First-principles data

Calculations on the (100) surface of Ti$_{3}$Pt$_{2}$NiSi$_{3}$ (titanium platinum nickel silicide) [Imm2, #44] (8.1 Å thick) with BEEF-vdW yield a work function φ of 4.3 eV.

Calculations on the (10$\bar{1}$0) surface of Hf$_{3}$IrAl$_{3}$Si$_{2}$ (hafnium iridium aluminum silicide) [P$\bar{6}$2m, #189] (11.3 Å thick) with r²SCAN+D3(BJ) yield a work function φ of 3.6 eV.

With DFT (r2SCAN), we obtain for the (100) surface of La-Sc-In compound LaScIn [P4/nmm, #129] (9.4 Å thick) a work function φ of 3.0 eV.

Calculations on a (110) film of NbMnCoGa (about 10 Å thick, with Fe for the outermost Co) with DFT (r2SCAN) (remark: doubtful) yield a work function φ of 4.5 eV.

Calculations on the (001) surface of PdNi$_{2}$B (palladium nickel boride) [Cmcm, #63] (13.3 Å thick) with DFT (r2SCAN) yield a work function φ of 4.2 eV.

Calculations on the (100) surface of IrB (iridium boride) [P4/nmm, #129] (4.3 Å thick) with DFT (r2SCAN) yield a work function φ of 5.2 eV.

Calculations on the (110) surface of Ba-Sr-Zn compound Ba$_{2}$SrZn [P4mm, #99] (11.4 Å thick) with vdW-DF2 yield a work function φ of 2.8 eV.

With TASK, we obtain for the (001) surface of Pt-Ag compound Pt$_{4}$Ag [C2/m, #12] (6.0 Å thick) a work function φ of 5.8 eV.

With rev-vdW-DF2, we obtain for the (001) surface of Rh-Pt-In compound RhPt$_{3}$In [Cmcm, #63] (7.9 Å thick) a work function φ of 5.3 eV.

Calculations on the (110) surface of Ru-Fe-Ga compound Ru$_{4}$FeGa$_{5}$ [P4/mmm, #123] (8.4 Å thick) with hybrid DFT (HSE06) (remark: doubtful) yield a work function φ of 4.7 eV.

With HISS, we obtain for the (11$\bar{2}$0) surface of Y-Ni-Ga-Al compound YNi$_{4}$Ga$_{2}$Al [R$\bar{3}$m, #166] (10.0 Å thick) a work function φ of 4.4 eV.

Calculations on the (10$\bar{1}$0) surface of Gd-Ni-Al compound GdNiAl [P$\bar{6}$2m, #189] (17.7 Å thick) with DFT (r2SCAN) yield a work function φ of 3.0 eV.

Calculations on the (10-11) surface of ZnIr2Sn2 [P-3m1] (12.4 Å film) with DFT-LDA yield a work function φ of 4.8 eV.

With DFT (PBEsol), we obtain for the (110) surface of Mn-Co-Ni compound Mn$_{3}$Co$_{5}$Ni$_{2}$ [P4/mmm, #123] (5.2 Å thick) (remark: not the ground state) a work function φ of 4.6 eV.

With DFT-LDA, we obtain for the (110) surface of CsUAuSe$_{3}$ (cesium uranium gold selenide) [Cmcm, #63] (12.0 Å thick) a work function φ of 4.0 eV.

With vdW-DF2, we obtain for the (10-10) surface of Ca3AuIn3Ge2 [P-62m] (19.0 Å film) a work function φ of 3.5 eV.

With DFT (r2SCAN), we obtain for the (100) surface of Ta4Ga2N [Pbam] (10.8 Å film) a work function φ of 4.4 eV.

Calculations on the (100) surface of Y$_{2}$Cu$_{2}$O$_{5}$ (yttrium copper oxide) [C2/m, #12] (11.5 Å thick) with hybrid DFT (HSE06) (remark: doubtful) yield a work function φ of 4.9 eV.

With DFT-LDA, we obtain for GeTe$_{2}$(110) surface [I$\bar{4}$2d, #122] (12.3 Å thick) (remark: doubtful) a work function φ of 5.0 eV.

Calculations on the (10-10) surface of Fe2CoNi3 [P-3m1] (4.3 Å film) with hybrid DFT (HSE06) (remark: doubtful: the cells may be in different spin or electronic states, so their differences needn't come from the stated change) yield a work function φ of 4.3 eV.

With DFT (PBEsol), we obtain for the (100) surface of Ta-V-Ga compound TaV$_{4}$Ga$_{3}$ [Immm, #71] (8.5 Å thick) a work function φ of 4.1 eV.

With r²SCAN+D3(BJ), we obtain for an atomically thin sheet of NbSn$_{2}$S$_{6}$ (niobium tin sulfide) [R$\bar{3}$, #148] (1-layer) (remark: doubtful: the cells may differ in a second way, such as a distortion that only some of them made, so their differences needn't come from the stated change) a work function φ of 6.1 eV.

Calculations on the (110) surface of Nb$_{2}$O$_{3}$ (niobium oxide) [C2/c, #15] (8.8 Å thick) with HISS+SOC yield a work function φ of 4.3 eV.

Calculations on the (010) surface of Ni-Sn compound NiSn$_{2}$ [Pnma, #62] (8.0 Å thick) with OFR2 yield a work function φ of 4.4 eV.